Computed values

BaCdSbF (space group P4/nmm)
functional: GGA-PBEsol
formation energy from the elements: -1.83 eV/atom

Sr2Zn2As3 (space group C2/m)
functional: PET-OMAD-S (machine-learned potential)
formation energy from the elements: -0.79 eV/atom

La3Fe2O7 (space group I4/mmm)
functional: GGA-PBEsol
remark: doubtful
formation energy from the elements: -2.63 eV/atom

VNi4S4 (space group I-42m)
functional: PET-OMat-S (machine-learned potential)
formation energy from the elements: -0.53 eV/atom